{"formula": "interstitial H near the interface of amorphous HfO2 on amorphous Al2O3", "case": "5.8 Å into the amorphous HfO2 from interface 1, bonded to 1 O at charge +1, bonded to 3 Hf at charge -1", "xc": "HSE06", "remark": "one site in one model; a metastable level; the H stays a proton, with its electrons on the stack's own atoms; this method missed its lab check", "vertical transition level relative to the a-HfO2 valence band maximum, q = 0 → +1 [eV]": 3.72, "reorganization energy in the final charge state, q = 0 → +1 [eV]": 1.14, "configuration coordinate displacement ΔQ for the +1/0 transition [amu^½ Å]": 5.8}